DFT results

At the r2SCAN+rVV10 level, orthorhombic W$_2$SBr$_2$ [No. 63] shows a holes' distance to the next band at their edge of 0.69 eV, an electrons' least distance to the next band, among the states near their edge of 0.10 eV, a holes' least distance to the next band, among the states near their edge of 0.51 eV, a distance from the electrons' edge to the other spin's of 0.00 eV, a distance from the holes' edge to the other spin's of 0.00 eV and a mean hole mass within the layers of 0.39 mₑ.
According to r2SCAN+rVV10, trigonal Bi$_2$CaBr$_2$ [No. 164] has a holes' distance to the next band at their edge of 0.00 eV, an electrons' least distance to the next band, among the states near their edge of 1.41 eV, a holes' least distance to the next band, among the states near their edge of 0.00 eV and a mean mass of the heavier carrier of 0.37 mₑ.
At the r2SCAN+rVV10 level, tetragonal MnKSb [No. 129] shows a holes' distance to the next band at their edge of 0.00 eV, an electrons' least distance to the next band, among the states near their edge of 0.00 eV and a holes' least distance to the next band, among the states near their edge of 0.00 eV.
At the DFT-r2SCAN level, 3R-ZrCl$_2$ [No. 160] shows a holes' distance to the next band at their edge of 3.00 eV, an electrons' least distance to the next band, among the states near their edge of 0.53 eV, a holes' least distance to the next band, among the states near their edge of 3.00 eV, a mean mass of the heavier carrier in r2SCAN of 0.86 mₑ and a contrast between the electrons' and the holes' directions in r2SCAN of 8.7.
At the r2SCAN+rVV10 level, tetragonal Sn$_2$RbIBr$_4$ [No. 140] shows a holes' distance to the next band at their edge of 0.21 eV, an electrons' least distance to the next band, among the states near their edge of 0.93 eV and a holes' least distance to the next band, among the states near their edge of 0.03 eV.
At the r2SCAN+rVV10 level, zinc-blende CuCl shows a holes' distance to the next band at their edge of 0.00 eV, a holes' least distance to the next band, among the states near their edge of 0.00 eV, a distance from the electrons' edge to the other spin's of 0.00 eV and a distance from the holes' edge to the other spin's of 0.00 eV.
According to DFT-r2SCAN, monoclinic MoHf$_2$Li$_{10}$N$_8$ [No. 11] has a holes' distance to the next band at their edge of 0.05 eV, an electrons' least distance to the next band, among the states near their edge of 0.12 eV, a holes' least distance to the next band, among the states near their edge of 0.00 eV, a distance from the electrons' edge to the other spin's of 0.00 eV and a distance from the holes' edge to the other spin's of 0.00 eV.
According to r2SCAN+rVV10, monoclinic In$_3$Si$_2$H$_2$S$_3$ [No. 11] has a holes' distance to the next band at their edge of 0.00 eV, an electrons' least distance to the next band, among the states near their edge of 0.11 eV, a holes' least distance to the next band, among the states near their edge of 0.00 eV, a distance from the electrons' edge to the other spin's of 0.00 eV, a distance from the holes' edge to the other spin's of 0.00 eV and a mean hole mass within the layers of 0.25 mₑ.
At the DFT-r2SCAN level, orthorhombic Ga$_2$AsSeI [No. 31] shows a holes' distance to the next band at their edge of 0.46 eV, an electrons' least distance to the next band, among the states near their edge of 0.58 eV, a holes' least distance to the next band, among the states near their edge of 0.39 eV and a mean electron mass within the layers in r2SCAN of 0.16 mₑ.
At the DFT-r2SCAN level, rock-salt AgCl [Fm-3m] shows a holes' distance to the next band at their edge of 0.00 eV, a holes' least distance to the next band, among the states near their edge of 0.00 eV, a distance from the electrons' edge to the other spin's of 0.00 eV and a distance from the holes' edge to the other spin's of 0.00 eV.
According to r2SCAN+rVV10, tetragonal BiMgK [No. 129] has a holes' distance to the next band at their edge of 0.00 eV, an electrons' least distance to the next band, among the states near their edge of 0.55 eV, a holes' least distance to the next band, among the states near their edge of 0.00 eV, a mean mass of the heavier carrier of 0.53 mₑ and a contrast between the electrons' and the holes' directions of 8.4.
According to DFT-r2SCAN, Sr2PdO3 [Immm] has a holes' distance to the next band at their edge of 0.38 eV, an electrons' least distance to the next band, among the states near their edge of 2.88 eV, a holes' least distance to the next band, among the states near their edge of 0.05 eV and a mean mass of the heavier carrier of 1.76 mₑ.
According to DFT-r2SCAN, monoclinic ordered In$_{0.25}$Ga$_{2.75}$BO$_6$ [No. 6] has a holes' distance to the next band at their edge of 0.00 eV, an electrons' least distance to the next band, among the states near their edge of 1.95 eV, a holes' least distance to the next band, among the states near their edge of 0.00 eV, a distance from the electrons' edge to the other spin's of 0.00 eV and a distance from the holes' edge to the other spin's of 0.00 eV.
According to r2SCAN+rVV10, monoclinic ordered Ta$_{0.5}$Nb$_{0.5}$O$_2$Br [No. 11] has a holes' distance to the next band at their edge of 0.36 eV, an electrons' least distance to the next band, among the states near their edge of 0.20 eV, a holes' least distance to the next band, among the states near their edge of 0.05 eV and a mean electron mass within the layers of 0.36 mₑ.
According to a calculation of effective masses (r2SCAN on HSE06's structure, without spin-orbit coupling), hexagonal ZnRb$_4$SbCl$_3$ [No. 194] has a holes' distance to the next band at their edge of 0.00 eV, an electrons' least distance to the next band, among the states near their edge of 0.00 eV, a holes' least distance to the next band, among the states near their edge of 0.00 eV, a distance from the electrons' edge to the other spin's of 0.00 eV, a distance from the holes' edge to the other spin's of 0.00 eV and a mean mass of the heavier carrier in r2SCAN of 0.43 mₑ.
According to DFT-r2SCAN, tetragonal ZnMnCa$_2$Sb$_2$F$_2$ [No. 115] has a holes' distance to the next band at their edge of 0.33 eV, an electrons' least distance to the next band, among the states near their edge of 0.00 eV and a holes' least distance to the next band, among the states near their edge of 0.23 eV.
According to DFT-r2SCAN, MgAl2Te4 [R-3m] has a holes' distance to the next band at their edge of 0.24 eV, an electrons' least distance to the next band, among the states near their edge of 0.36 eV, a holes' least distance to the next band, among the states near their edge of 0.00 eV and a mean electron mass within the layers in r2SCAN of 0.19 mₑ.
According to r2SCAN+rVV10, trigonal InSiHS [No. 164] has a holes' distance to the next band at their edge of 0.00 eV, an electrons' least distance to the next band, among the states near their edge of 0.42 eV, a holes' least distance to the next band, among the states near their edge of 0.00 eV, a distance from the electrons' edge to the other spin's of 0.00 eV, a distance from the holes' edge to the other spin's of 0.00 eV and a mean hole mass within the layers of 0.34 mₑ.
At the r2SCAN+rVV10 level, trigonal Ga$_2$Ca$_2$O$_2$Se$_3$ [No. 164] shows a holes' distance to the next band at their edge of 0.00 eV, an electrons' least distance to the next band, among the states near their edge of 0.45 eV, a holes' least distance to the next band, among the states near their edge of 0.00 eV and a mean hole mass within the layers of 0.81 mₑ.
At the DFT-r2SCAN level, GaBO2Te [C2] shows a holes' distance to the next band at their edge of 0.08 eV, an electrons' least distance to the next band, among the states near their edge of 0.24 eV, a holes' least distance to the next band, among the states near their edge of 0.01 eV, a distance from the electrons' edge to the other spin's of 0.00 eV and a distance from the holes' edge to the other spin's of 0.00 eV.
According to DFT-r2SCAN, ZrBr2 [R3m] has a holes' distance to the next band at their edge of 3.00 eV, an electrons' least distance to the next band, among the states near their edge of 0.72 eV, a holes' least distance to the next band, among the states near their edge of 3.00 eV, a mean mass of the heavier carrier in r2SCAN of 0.69 mₑ and a contrast between the electrons' and the holes' directions in r2SCAN of 10.6.
At the DFT-r2SCAN level, TlCa2Nb3O10 [P21/c] shows a holes' distance to the next band at their edge of 0.00 eV, an electrons' least distance to the next band, among the states near their edge of 0.40 eV, a holes' least distance to the next band, among the states near their edge of 0.00 eV, a distance from the electrons' edge to the other spin's of 0.00 eV and a distance from the holes' edge to the other spin's of 0.00 eV.
At the r2SCAN+rVV10 level, trigonal B$_2$AsS [No. 164] shows a holes' distance to the next band at their edge of 0.00 eV, an electrons' least distance to the next band, among the states near their edge of 0.07 eV and a holes' least distance to the next band, among the states near their edge of 0.00 eV.
According to DFT-r2SCAN, NaHf2N3 [Cmcm] has a holes' distance to the next band at their edge of 0.19 eV.
At the r2SCAN+rVV10 level, Li4CuCl5 [P63mc] shows a holes' distance to the next band at their edge of 0.00 eV, an electrons' least distance to the next band, among the states near their edge of 0.00 eV, a holes' least distance to the next band, among the states near their edge of 0.00 eV, a distance from the electrons' edge to the other spin's of 0.00 eV and a distance from the holes' edge to the other spin's of 0.00 eV.
According to r2SCAN+rVV10, monoclinic CrCsI$_3$ [No. 15] has a holes' distance to the next band at their edge of 1.17 eV, an electrons' least distance to the next band, among the states near their edge of 1.89 eV and a holes' least distance to the next band, among the states near their edge of 0.96 eV.
At the DFT-r2SCAN level, rhombohedral PbCa$_2$I$_6$ [No. 166] shows a holes' distance to the next band at their edge of 0.54 eV, an electrons' least distance to the next band, among the states near their edge of 0.64 eV, a holes' least distance to the next band, among the states near their edge of 0.31 eV and a mean hole mass within the layers in r2SCAN of 2.31 mₑ.
At the r2SCAN+rVV10 level, trigonal Bi$_2$Pb$_5$S$_8$ [No. 164] shows a holes' distance to the next band at their edge of 0.48 eV, an electrons' least distance to the next band, among the states near their edge of 0.11 eV, a holes' least distance to the next band, among the states near their edge of 0.33 eV and a mean electron mass within the layers of 0.22 mₑ.
At the DFT-r2SCAN level, trigonal Mn$_5$CaAs$_4$ [No. 164] shows a holes' distance to the next band at their edge of 0.00 eV, an electrons' least distance to the next band, among the states near their edge of 0.00 eV and a holes' least distance to the next band, among the states near their edge of 0.00 eV.
At the r2SCAN+rVV10 level, Mg2Ga2Se2S3 [P-3m1] shows a holes' distance to the next band at their edge of 0.00 eV, an electrons' least distance to the next band, among the states near their edge of 0.51 eV, a holes' least distance to the next band, among the states near their edge of 0.00 eV, a distance from the electrons' edge to the other spin's of 0.00 eV, a distance from the holes' edge to the other spin's of 0.00 eV and a mean mass of the heavier carrier of 2.19 mₑ.
According to r2SCAN+rVV10, orthorhombic Al$_2$CuKTe$_4$ [No. 40] has a holes' distance to the next band at their edge of 0.89 eV, an electrons' least distance to the next band, among the states near their edge of 0.63 eV and a holes' least distance to the next band, among the states near their edge of 0.68 eV.
According to r2SCAN+rVV10, Tl2FeGaSe4 [P-4m2] has a holes' distance to the next band at their edge of 0.16 eV, an electrons' least distance to the next band, among the states near their edge of 0.11 eV and a holes' least distance to the next band, among the states near their edge of 0.09 eV.